Relaxed structures from a DFT study of these cases:
- an O vacancy with added H near the interface of SiO2 on the polar faces of 4H-SiC
- an O vacancy near the interface of SiO2 on the polar faces of 4H-SiC

They can include metastable forms and reference structures, such as a clean host or a free molecule. Learned potentials proposed many of the starting structures, and made any amorphous part.

A periodic cell (C91H9O62Si120, net moment 1 μB), relaxed in r2SCAN:
282
Lattice="11.0972 0 0 -0.4268 11.089 0 -0.8096 0.6209 25.9901" pbc="T T T"
C 4.062 4.64 0.501
C 4.933 1.639 0.638
C 3.17 7.628 0.619
C 7.962 1.045 0.727
C 0.972 5.306 0.72
C 6.158 6.867 0.693
C 8.275 9.033 0.689
C 2.318 10.563 0.749
C 10.852 0.116 0.751
C 1.887 2.386 0.751
C 10.015 3.055 0.776
C 7.034 3.893 0.77
C 9.183 6.071 0.807
C 0.183 8.292 0.794
C 5.305 9.819 0.773
Si 3.627 2.902 1.226
Si 2.754 5.857 1.164
Si 6.597 2.178 1.339
Si 5.739 5.133 1.287
Si 7.854 7.326 1.342
Si 4.877 8.088 1.323
Si 1.896 8.821 1.334
Si 7.034 10.325 1.261
Si 1.46 0.664 1.37
Si 0.607 3.582 1.375
Si 8.739 4.32 1.382
Si -0.225 6.589 1.428
Si 9.983 9.503 1.365
Si 4.035 11.046 1.352
Si 9.635 1.368 1.485
C 2.751 5.845 3.12
C 6.595 2.152 3.228
C 3.621 2.9 3.156
C 5.73 5.113 3.189
C 7.876 7.321 3.226
C 4.878 8.074 3.209
C 1.906 8.807 3.224
C 10.001 9.523 3.249
C 7.035 10.313 3.184
C 4.036 11.037 3.233
C 1.469 0.67 3.252
C 9.603 1.389 3.322
C 0.62 3.611 3.255
C 8.737 4.357 3.256
C -0.221 6.574 3.282
Si 3.186 1.179 3.849
Si 5.311 3.388 3.836
Si 2.342 4.127 3.815
Si 7.439 5.596 3.848
Si 4.449 6.342 3.817
Si 1.498 7.073 3.845
Si 6.592 8.572 3.83
Si 6.172 0.43 3.854
Si 0.211 1.897 3.913
Si 8.3 2.633 3.883
Si 10.446 4.845 3.885
Si 9.582 7.806 3.881
Si 3.607 9.308 3.858
Si 0.619 10.027 3.872
Si 8.727 10.752 3.89
C 6.171 0.417 5.749
C 5.314 3.381 5.739
C 2.345 4.125 5.729
C 7.443 5.596 5.741
C 4.455 6.343 5.724
C 1.494 7.073 5.743
C 6.591 8.565 5.731
C 3.186 1.172 5.755
C 0.202 1.897 5.79
C 8.298 2.631 5.765
C 10.444 4.849 5.765
C 9.586 7.807 5.765
C 3.609 9.304 5.755
C 0.623 10.029 5.769
C 8.725 10.755 5.773
Si 1.483 0.668 6.4
Si 9.58 1.395 6.383
Si 6.587 2.137 6.374
Si 3.614 2.892 6.383
Si 0.641 3.628 6.378
Si 8.729 4.361 6.37
Si 5.731 5.111 6.358
Si 2.764 5.844 6.379
Si -0.215 6.578 6.369
Si 7.866 7.327 6.36
Si 4.886 8.067 6.368
Si 1.909 8.798 6.387
Si 10.012 9.531 6.395
Si 7.016 10.277 6.392
Si 4.038 11.026 6.387
C 8.732 4.358 8.248
C 5.728 5.112 8.243
C -0.211 6.582 8.247
C 7.864 7.332 8.238
C 1.482 0.669 8.292
C 9.579 1.391 8.257
C 6.583 2.127 8.259
C 3.616 2.885 8.285
C 0.646 3.628 8.258
C 2.761 5.841 8.279
C 4.888 8.064 8.266
C 1.909 8.797 8.28
C 10.013 9.535 8.281
C 7.016 10.279 8.286
C 4.037 11.02 8.286
Si 6.994 3.858 8.84
Si 9.164 6.114 8.83
Si 7.876 0.918 8.916
Si 4.884 1.65 8.941
Si 1.911 2.401 8.925
Si 10.04 3.107 8.852
Si 4.035 4.609 8.919
Si 1.054 5.347 8.913
Si 6.166 6.831 8.891
Si 3.19 7.565 8.919
Si 0.199 8.301 8.903
Si 8.298 9.046 8.905
Si 5.31 9.784 8.924
Si 2.335 10.522 8.919
Si -0.662 11.266 8.909
C 10.052 3.095 10.714
C 6.985 3.847 10.692
C 9.162 6.118 10.681
C 7.88 0.921 10.827
C 1.909 2.408 10.833
C 4.039 4.608 10.828
C 1.052 5.343 10.826
C 6.168 6.828 10.789
C 3.194 7.565 10.827
C 0.195 8.294 10.796
C 8.297 9.044 10.802
C 5.311 9.781 10.832
C 2.331 10.522 10.811
C -0.666 11.272 10.803
C 4.882 1.646 10.873
Si 8.732 4.353 11.111
Si 1.474 0.673 11.414
Si 5.772 5.091 11.398
Si -0.259 6.561 11.408
Si 7.883 7.298 11.398
Si 1.898 8.796 11.427
Si 10.015 9.541 11.405
Si 7.022 10.279 11.447
Si 9.588 1.425 11.456
Si 6.607 2.162 11.456
Si 3.603 2.899 11.503
Si 0.605 3.621 11.461
Si 2.766 5.841 11.466
Si 4.903 8.056 11.471
Si 4.026 10.993 11.494
C 8.739 4.337 12.836
C 1.479 0.673 13.273
C 5.816 5.077 13.28
C -0.29 6.533 13.312
C 7.9 7.27 13.298
C 1.876 8.789 13.302
C 10.018 9.556 13.276
C 7.022 10.279 13.336
C 9.586 1.451 13.434
C 6.621 2.173 13.388
C 0.566 3.623 13.416
C 2.784 5.853 13.377
C 4.92 8.046 13.415
C 4.024 10.971 13.432
C 3.586 2.915 13.464
Si 7.636 5.435 13.812
Si 8.356 2.875 13.89
Si 10.195 4.79 13.864
Si 4.557 6.291 13.947
Si 1.417 7.066 13.911
Si 9.592 7.816 13.871
Si 0.62 10.041 13.895
Si 8.731 10.777 13.938
Si 6.181 0.429 13.987
Si 3.163 1.147 13.964
Si 0.226 1.871 13.997
Si 5.351 3.409 13.972
Si 6.66 8.526 13.971
Si 3.552 9.19 14.048
Si 2.25 4.184 14.052
C 8.72 4.403 15.162
H 1.246 7.139 15.355
O 9.518 7.958 15.503
O 0.687 10.211 15.543
O 6.158 0.497 15.62
O 2.96 1.042 15.605
O 5.511 3.621 15.601
O 4.797 6.151 15.579
O 6.969 8.581 15.607
O 8.74 10.528 15.568
O 0.431 1.656 15.659
O 2.008 4.434 15.675
O 3.323 8.853 15.661
Si 8.466 9.029 16.148
Si 1.53 0.546 16.234
H 8.704 4.449 16.248
Si 5.19 4.895 16.546
H 10.321 1.703 17.019
Si 4.92 11.286 16.999
Si 2.392 5.083 17.119
O 2.377 6.698 17.106
Si 3.034 8.184 17.134
H 7.475 2.144 17.382
O 3.886 4.559 17.442
O 4.953 1.617 17.699
O 6.295 5.228 17.676
O 8.706 8.994 17.719
O 1.234 11.5 17.833
O 9.902 1.467 17.859
O 4.47 8.049 17.858
O 5.912 10.32 17.9
O 2.039 9.067 18.061
Si 8.576 2.238 18.341
O 1.504 4.51 18.342
O 8.885 3.836 18.536
O 8.998 6.535 18.724
Si 5.504 8.953 18.698
Si 1.463 10.305 18.939
Si 8.374 8.014 18.956
O 6.759 8.006 19.056
Si 4.599 2.216 19.163
Si 5.93 5.023 19.286
O 3.032 2.585 19.356
O 5.515 3.479 19.509
Si 8.779 5.124 19.504
O 0.041 10.025 19.642
O 8.129 1.519 19.734
Si 1.898 3.677 19.691
H 4.891 5.933 19.755
O 7.292 5.224 20.138
O 4.806 9.419 20.07
O 5.018 1.058 20.197
O 0.539 2.978 20.238
O 2.499 10.634 20.162
O 8.991 8.648 20.293
O 9.867 4.932 20.677
Si 4.053 10.708 20.671
Si 10.064 9.734 20.815
O 2.428 4.669 20.89
Si 8.641 1.219 21.234
Si -0.507 3.624 21.314
O 9.244 11.05 21.283
O 9.483 2.529 21.713
O 1.044 6.722 21.756
O -0.257 9.053 22.069
O 7.329 0.96 22.176
Si 1.647 5.273 22.185
O 4.497 10.696 22.229
O 0.421 4.229 22.524
Si 0.18 7.665 22.75
Si 5.619 11.546 23.053
O 9.956 6.817 23.2
O 2.533 5.55 23.513
O 5.227 1.593 23.83
O 1.128 7.946 24.041
O 8.836 4.47 24.094
O 4.088 3.711 24.213
O 9.771 2.041 24.306
O 5.086 5.993 24.31
O 3.932 8.181 24.262
O 6.673 8.257 24.271
O 2.397 10.125 24.331
O 8.712 10.382 24.322
O 6.168 10.669 24.284
O 0.003 11.241 24.324
O 2.622 1.588 24.359
Si 9.59 5.889 24.465
Si 3.678 5.19 24.605
Si 4.072 2.216 24.744
Si 5.321 7.519 24.814
Si 2.439 8.567 24.759
Si 7.315 9.682 24.823
Si 1.502 11.324 24.897
Si 9.635 11.633 24.875
Si 8.803 3.129 25.037
O 7.452 2.145 25.319
O -0.093 5.677 25.279
O 8.545 6.771 25.349
H 0.996 3.018 25.645
H 6.256 4.502 25.665
H -0.645 8.865 25.689
H 4.464 10.451 25.67

A periodic cell (C91H9O62Si120, charge -1), relaxed in r2SCAN:
282
Lattice="11.0972 0 0 -0.4268 11.089 0 -0.8096 0.6209 25.9901" pbc="T T T"
C 4.059 4.639 0.499
C 4.93 1.638 0.638
C 3.166 7.628 0.617
C 7.959 1.046 0.727
C 0.969 5.305 0.719
C 6.154 6.867 0.692
C 8.271 9.033 0.688
C 2.315 10.564 0.749
C 10.848 0.116 0.751
C 1.884 2.386 0.75
C 10.012 3.055 0.776
C 7.03 3.893 0.77
C 9.181 6.071 0.804
C 0.179 8.292 0.793
C 5.301 9.819 0.771
Si 3.625 2.901 1.224
Si 2.751 5.856 1.162
Si 6.593 2.178 1.339
Si 5.735 5.134 1.286
Si 7.85 7.327 1.34
Si 4.873 8.088 1.322
Si 1.892 8.821 1.333
Si 7.031 10.325 1.26
Si 1.456 0.664 1.369
Si 0.603 3.582 1.374
Si 8.736 4.321 1.38
Si -0.228 6.589 1.426
Si 9.979 9.504 1.364
Si 4.031 11.046 1.351
Si 9.631 1.368 1.484
C 2.747 5.845 3.119
C 6.591 2.153 3.227
C 3.617 2.9 3.154
C 5.725 5.113 3.187
C 7.872 7.322 3.224
C 4.874 8.074 3.208
C 1.902 8.807 3.223
C 9.996 9.523 3.248
C 7.031 10.314 3.182
C 4.032 11.037 3.232
C 1.465 0.67 3.251
C 9.599 1.39 3.321
C 0.616 3.611 3.254
C 8.733 4.358 3.254
C -0.224 6.574 3.28
Si 3.182 1.18 3.85
Si 5.306 3.388 3.836
Si 2.338 4.127 3.815
Si 7.435 5.596 3.847
Si 4.445 6.343 3.817
Si 1.494 7.074 3.845
Si 6.588 8.573 3.829
Si 6.168 0.43 3.854
Si 0.207 1.897 3.914
Si 8.295 2.634 3.883
Si 10.442 4.845 3.885
Si 9.578 7.806 3.881
Si 3.603 9.308 3.858
Si 0.615 10.028 3.873
Si 8.723 10.752 3.891
C 6.166 0.417 5.747
C 5.309 3.381 5.737
C 2.34 4.125 5.728
C 7.439 5.597 5.739
C 4.45 6.344 5.722
C 1.49 7.074 5.741
C 6.586 8.566 5.729
C 3.181 1.173 5.753
C 0.197 1.898 5.788
C 8.293 2.632 5.763
C 10.439 4.85 5.763
C 9.581 7.808 5.763
C 3.604 9.304 5.753
C 0.618 10.03 5.767
C 8.72 10.755 5.772
Si 1.478 0.669 6.402
Si 9.575 1.396 6.385
Si 6.582 2.138 6.377
Si 3.61 2.893 6.386
Si 0.636 3.629 6.38
Si 8.724 4.361 6.371
Si 5.726 5.111 6.359
Si 2.759 5.845 6.38
Si -0.22 6.579 6.37
Si 7.861 7.328 6.362
Si 4.881 8.068 6.37
Si 1.904 8.799 6.388
Si 10.007 9.532 6.397
Si 7.011 10.278 6.395
Si 4.034 11.026 6.389
C 8.727 4.358 8.245
C 5.723 5.112 8.24
C -0.216 6.582 8.244
C 7.859 7.334 8.235
C 1.476 0.671 8.289
C 9.573 1.393 8.255
C 6.577 2.127 8.258
C 3.611 2.886 8.283
C 0.641 3.63 8.256
C 2.755 5.843 8.276
C 4.883 8.065 8.264
C 1.903 8.798 8.277
C 10.007 9.536 8.278
C 7.01 10.28 8.285
C 4.031 11.021 8.284
Si 6.988 3.858 8.843
Si 9.158 6.114 8.832
Si 7.87 0.918 8.922
Si 4.879 1.65 8.947
Si 1.906 2.403 8.928
Si 10.035 3.108 8.855
Si 4.03 4.61 8.921
Si 1.049 5.348 8.917
Si 6.161 6.832 8.892
Si 3.185 7.566 8.921
Si 0.193 8.302 8.905
Si 8.292 9.047 8.91
Si 5.304 9.786 8.93
Si 2.329 10.524 8.922
Si -0.668 11.267 8.911
C 10.047 3.096 10.714
C 6.979 3.846 10.691
C 9.157 6.118 10.678
C 7.873 0.922 10.827
C 1.904 2.411 10.829
C 4.034 4.612 10.824
C 1.048 5.344 10.826
C 6.163 6.829 10.784
C 3.189 7.566 10.824
C 0.187 8.294 10.79
C 8.29 9.047 10.801
C 5.303 9.784 10.832
C 2.324 10.524 10.807
C -0.673 11.274 10.799
C 4.875 1.646 10.873
Si 8.726 4.353 11.114
Si 1.467 0.675 11.415
Si 5.767 5.093 11.4
Si -0.264 6.562 11.411
Si 7.877 7.3 11.4
Si 1.889 8.797 11.426
Si 10.009 9.543 11.408
Si 9.581 1.425 11.462
Si 6.599 2.159 11.47
Si 3.6 2.903 11.506
Si 0.6 3.622 11.469
Si 2.762 5.844 11.472
Si 4.899 8.057 11.475
Si 7.013 10.281 11.46
Si 4.018 10.995 11.509
C 8.733 4.336 12.836
C 1.469 0.679 13.264
C 5.812 5.08 13.274
C -0.294 6.534 13.309
C 7.897 7.27 13.292
C 1.866 8.789 13.29
C 10.015 9.56 13.274
C 7.013 10.281 13.34
C 9.576 1.452 13.43
C 6.613 2.169 13.393
C 0.562 3.624 13.421
C 2.781 5.858 13.379
C 4.92 8.047 13.405
C 4.008 10.972 13.436
C 3.584 2.925 13.451
Si 7.629 5.437 13.81
Si 8.343 2.873 13.894
Si 10.189 4.791 13.865
Si 1.413 7.071 13.919
Si 9.588 7.819 13.869
Si 0.622 10.047 13.89
Si 8.72 10.777 13.942
Si 6.164 0.425 14.05
Si 3.153 1.161 13.964
Si 0.215 1.868 14.003
Si 5.349 3.408 13.973
Si 4.558 6.296 13.954
Si 6.657 8.53 13.973
Si 2.249 4.189 14.06
Si 3.544 9.185 14.05
C 8.713 4.406 15.16
H 1.228 7.13 15.362
O 9.516 7.96 15.496
O 0.716 10.219 15.531
O 2.912 1.141 15.589
O 5.517 3.627 15.592
O 4.823 6.149 15.577
O 6.977 8.565 15.602
O 3.286 8.736 15.609
O 8.745 10.526 15.567
O 6.118 0.469 15.651
O 0.39 1.635 15.659
O 2.012 4.448 15.677
Si 1.532 0.558 16.237
H 8.697 4.451 16.246
Si 8.462 9.031 16.155
Si 5.203 4.891 16.551
H 10.312 1.654 17.038
Si 2.408 5.107 17.123
O 2.409 6.712 17.112
Si 4.768 11.156 17.052
Si 3.066 8.221 17.152
H 7.489 2.142 17.354
O 3.896 4.561 17.438
O 5.07 1.639 17.716
O 6.31 5.212 17.68
O 8.744 8.977 17.716
O 1.212 11.499 17.832
O 9.907 1.448 17.891
O 4.499 8.046 17.872
O 6.05 10.325 17.891
O 1.986 9.02 18.07
Si 8.568 2.226 18.331
O 1.518 4.521 18.343
O 8.899 3.826 18.531
O 9.023 6.524 18.718
Si 5.557 8.994 18.662
Si 8.387 8.002 18.95
Si 1.49 10.3 18.926
Si 4.641 2.216 19.14
O 6.78 7.987 19.05
O 3.056 2.582 19.331
Si 5.94 5.034 19.295
Si 8.793 5.115 19.493
O 5.499 3.51 19.561
O 8.119 1.539 19.742
Si 1.928 3.667 19.674
O 0.066 10.046 19.657
H 4.922 5.972 19.751
O 7.314 5.226 20.139
O 4.865 9.436 20.059
O 5.014 1.092 20.242
O 0.567 2.97 20.233
O 2.522 10.616 20.157
O 9.022 8.629 20.287
Si 4.083 10.711 20.641
O 9.882 4.918 20.672
Si 10.077 9.734 20.801
O 2.443 4.663 20.888
Si 8.644 1.216 21.226
Si -0.489 3.609 21.297
O 9.234 11.035 21.278
O 9.511 2.511 21.715
O 1.05 6.717 21.756
O -0.255 9.056 22.074
O 7.344 0.965 22.192
Si 1.654 5.264 22.172
O 4.509 10.678 22.219
O 0.43 4.221 22.519
Si 0.183 7.665 22.74
Si 5.618 11.538 23.035
O 9.96 6.815 23.199
O 2.534 5.543 23.511
O 5.224 1.579 23.83
O 1.126 7.941 24.041
O 8.83 4.472 24.097
O 4.099 3.709 24.22
O 9.77 2.042 24.311
O 5.087 5.992 24.312
O 3.929 8.18 24.265
O 6.673 8.255 24.274
O 2.395 10.125 24.335
O 8.712 10.38 24.327
O 6.166 10.67 24.283
O 0.001 11.243 24.327
O 2.618 1.592 24.363
Si 9.591 5.889 24.46
Si 3.677 5.188 24.599
Si 4.075 2.21 24.738
Si 5.319 7.519 24.812
Si 2.434 8.566 24.754
Si 7.31 9.685 24.819
Si 1.5 11.325 24.895
Si 9.632 11.633 24.873
Si 8.799 3.13 25.035
O 7.447 2.148 25.32
O -0.094 5.671 25.279
O 8.549 6.774 25.347
H 0.992 3.018 25.645
H 6.251 4.502 25.665
H -0.648 8.865 25.688
H 4.462 10.452 25.668

A periodic cell (C91H9O62Si120, charge +1), relaxed in r2SCAN:
282
Lattice="11.0972 0 0 -0.4268 11.089 0 -0.8096 0.6209 25.9901" pbc="T T T"
C 4.046 4.633 0.509
C 3.159 7.626 0.631
C 4.923 1.634 0.662
C 0.961 5.302 0.738
C 6.146 6.862 0.705
C 8.265 9.028 0.711
C 10.838 0.116 0.771
C 7.949 1.041 0.752
C 1.875 2.385 0.772
C 10.002 3.053 0.796
C 7.023 3.892 0.787
C 9.175 6.07 0.824
C 0.174 8.292 0.813
C 5.293 9.817 0.796
C 2.307 10.564 0.768
Si 3.616 2.9 1.242
Si 2.744 5.854 1.175
Si 5.726 5.13 1.296
Si 4.867 8.085 1.337
Si 1.887 8.821 1.347
Si 7.024 10.322 1.28
Si 1.448 0.665 1.386
Si 6.586 2.178 1.358
Si 0.594 3.581 1.393
Si 8.728 4.321 1.399
Si -0.234 6.588 1.443
Si 7.843 7.322 1.357
Si 9.973 9.503 1.383
Si 4.024 11.045 1.371
Si 9.623 1.368 1.505
C 2.746 5.848 3.141
C 3.615 2.905 3.177
C 5.724 5.116 3.206
C 7.871 7.322 3.246
C 4.875 8.075 3.228
C 1.901 8.809 3.241
C 7.029 10.317 3.207
C 1.463 0.676 3.271
C 9.597 1.396 3.345
C 6.59 2.159 3.251
C 0.612 3.615 3.277
C 8.73 4.363 3.278
C -0.226 6.576 3.302
C 9.995 9.527 3.271
C 4.031 11.042 3.254
Si 2.334 4.131 3.832
Si 4.446 6.344 3.834
Si 6.59 8.575 3.845
Si 6.167 0.438 3.871
Si 3.181 1.185 3.862
Si 0.205 1.903 3.931
Si 8.294 2.64 3.904
Si 5.306 3.394 3.853
Si 10.44 4.85 3.905
Si 7.433 5.599 3.866
Si 1.492 7.077 3.861
Si 9.578 7.809 3.896
Si 3.604 9.312 3.869
Si 0.617 10.033 3.883
Si 8.723 10.76 3.908
C 4.458 6.348 5.749
C 6.172 0.434 5.772
C 3.186 1.184 5.77
C 0.201 1.907 5.813
C 8.297 2.645 5.795
C 5.313 3.392 5.764
C 2.337 4.133 5.756
C 10.44 4.858 5.794
C 7.444 5.603 5.769
C 1.491 7.081 5.767
C 9.586 7.816 5.785
C 6.596 8.572 5.754
C 3.612 9.313 5.768
C 0.626 10.041 5.782
C 8.726 10.772 5.797
Si 1.487 0.68 6.408
Si 9.582 1.414 6.409
Si 6.587 2.156 6.402
Si 3.611 2.903 6.396
Si 0.633 3.635 6.405
Si 8.728 4.371 6.397
Si 5.736 5.116 6.384
Si 2.764 5.853 6.392
Si -0.221 6.586 6.391
Si 7.872 7.333 6.383
Si 4.888 8.077 6.377
Si 1.913 8.81 6.391
Si 10.014 9.545 6.397
Si 7.016 10.29 6.4
Si 4.039 11.037 6.394
C 1.492 0.687 8.304
C 9.586 1.422 8.299
C 6.588 2.157 8.305
C 3.615 2.902 8.303
C 0.634 3.638 8.303
C 8.735 4.372 8.289
C 5.744 5.117 8.287
C 2.768 5.854 8.296
C -0.217 6.591 8.285
C 7.878 7.338 8.276
C 4.893 8.08 8.278
C 1.918 8.814 8.286
C 10.021 9.555 8.28
C 7.018 10.296 8.293
C 4.042 11.036 8.296
Si 7.879 0.93 8.925
Si 4.881 1.666 8.948
Si 1.915 2.417 8.939
Si 10.022 3.143 8.92
Si 7.026 3.882 8.907
Si 4.043 4.621 8.932
Si 1.065 5.359 8.923
Si 9.163 6.102 8.887
Si 6.167 6.849 8.899
Si 3.196 7.581 8.922
Si 0.209 8.324 8.893
Si 8.309 9.071 8.895
Si 5.314 9.801 8.928
Si 2.344 10.54 8.925
Si -0.648 11.283 8.906
C 7.885 0.934 10.831
C 10.025 3.143 10.839
C 7.034 3.879 10.809
C 1.071 5.358 10.833
C 9.165 6.103 10.783
C 6.171 6.856 10.796
C 3.202 7.586 10.834
C 0.214 8.327 10.776
C 8.315 9.084 10.783
C 5.316 9.804 10.843
C 2.346 10.546 10.824
C -0.639 11.29 10.791
C 4.876 1.665 10.876
C 1.918 2.43 10.857
C 4.053 4.625 10.85
Si 1.491 0.692 11.425
Si 9.607 1.403 11.445
Si 6.594 2.155 11.449
Si 8.739 4.381 11.387
Si 5.773 5.128 11.41
Si -0.215 6.606 11.371
Si 7.885 7.36 11.358
Si 1.913 8.823 11.425
Si 10.036 9.563 11.384
Si 7.027 10.298 11.445
Si 3.615 2.919 11.525
Si 0.626 3.643 11.479
Si 2.779 5.865 11.467
Si 4.905 8.083 11.475
Si 4.036 11.017 11.513
C -0.225 6.606 13.238
C 7.911 7.374 13.218
C 1.498 0.701 13.284
C 6.575 2.134 13.337
C 8.72 4.251 13.308
C 5.81 5.127 13.301
C 1.901 8.826 13.302
C 10.052 9.555 13.252
C 7.029 10.299 13.338
C 9.629 1.363 13.365
C 0.6 3.641 13.448
C 2.792 5.88 13.377
C 4.924 8.077 13.422
C 3.617 2.944 13.508
C 4.032 10.993 13.472
Si 7.527 5.682 13.784
Si 9.624 7.84 13.832
Si 8.292 2.518 13.92
Si 10.415 4.942 13.853
Si 1.459 7.119 13.906
Si 0.638 10.065 13.899
Si 8.761 10.727 13.923
Si 6.18 0.43 14.023
Si 3.174 1.169 14.016
Si 0.228 1.867 14.007
Si 5.391 3.427 13.992
Si 4.536 6.337 13.956
Si 6.658 8.574 13.963
Si 2.287 4.213 14.079
Si 3.564 9.233 14.065
C 8.872 5.039 14.873
H 8.308 2.494 15.399
H 1.251 7.159 15.351
O 9.563 7.945 15.456
O 0.674 10.225 15.543
O 6.282 0.591 15.637
O 2.929 1.067 15.642
O 5.647 3.678 15.61
O 4.776 6.173 15.577
O 7.009 8.545 15.586
O 8.761 10.494 15.556
O 0.386 1.656 15.665
H 8.665 4.335 15.672
O 1.954 4.508 15.671
O 3.329 8.925 15.668
Si 8.508 8.986 16.137
Si 1.501 0.557 16.257
Si 5.183 4.928 16.551
H 10.136 1.625 16.983
Si 2.387 5.12 17.124
O 2.456 6.735 17.122
Si 3.088 8.238 17.141
Si 6.419 0.821 17.251
O 3.861 4.506 17.367
O 5.021 1.527 17.745
O 6.212 5.335 17.71
O 8.774 8.886 17.696
O 9.694 1.351 17.796
O 4.553 8.177 17.799
O 6.121 10.38 17.84
O 1.173 11.498 17.852
O 2.081 9.105 18.057
Si 8.281 1.976 18.266
O 8.439 3.629 18.33
O 1.491 4.549 18.336
O 8.885 6.345 18.554
Si 5.61 9.06 18.639
Si 8.401 7.864 18.898
O 6.795 8.034 19.045
Si 1.458 10.307 18.954
Si 4.573 2.215 19.15
O 2.998 2.554 19.21
Si 8.62 4.924 19.325
Si 5.842 5.069 19.314
O 5.426 3.523 19.476
Si 1.883 3.629 19.636
O 0.045 9.976 19.643
O 8.017 1.39 19.762
H 4.814 5.981 19.807
O 4.88 9.562 19.975
O 0.56 2.851 20.149
O 7.233 5.198 20.126
O 9.135 8.384 20.226
O 2.499 10.64 20.166
O 4.953 1.15 20.291
O 9.781 4.649 20.402
Si 4.051 10.748 20.672
Si 10.062 9.587 20.782
O 2.41 4.576 20.87
Si 8.601 1.065 21.23
Si -0.537 3.466 21.191
O 9.119 10.832 21.207
O 9.531 2.327 21.664
O 1.036 6.649 21.744
O -0.244 8.991 22.067
O 7.317 0.88 22.217
Si 1.6 5.179 22.152
O 4.486 10.644 22.228
O 0.327 4.166 22.397
Si 0.196 7.605 22.751
Si 5.591 11.489 23.08
O 9.965 6.77 23.205
O 2.468 5.408 23.506
O 5.196 1.54 23.843
O 1.157 7.893 24.031
O 8.806 4.465 24.117
O 4.146 3.697 24.25
O 9.745 2.041 24.32
O 5.028 6.004 24.299
O 3.933 8.213 24.277
O 6.674 8.232 24.292
O 2.358 10.122 24.339
O 8.689 10.384 24.341
O 6.132 10.628 24.323
O -0.019 11.25 24.342
O 2.604 1.599 24.385
Si 9.579 5.873 24.484
Si 3.647 5.16 24.601
Si 4.069 2.2 24.765
Si 5.303 7.516 24.823
Si 2.43 8.567 24.766
Si 7.304 9.663 24.845
Si 1.481 11.33 24.912
Si 9.613 11.636 24.893
Si 8.779 3.125 25.057
O 7.43 2.139 25.343
O -0.103 5.658 25.299
O 8.553 6.776 25.368
H 0.984 3.02 25.667
H 6.244 4.499 25.682
H -0.657 8.865 25.707
H 4.453 10.45 25.693
